First-principles data

[r²SCAN] ferroelectric Sn2P2S6: bulk over shear modulus = 1.45, longitudinal sound speed = 2.92 km/s, transverse sound speed = 1.75 km/s, mean sound speed = 1.94 km/s, Debye temperature = 198 K, minimum lattice thermal conductivity = 0.42 W/(m K)
[r2SCAN+rVV10] Cs3CeBi2Se6 (cesium cerium bismuth selenide) [C2/m, No. 12]: volume = 34.0 Å³/atom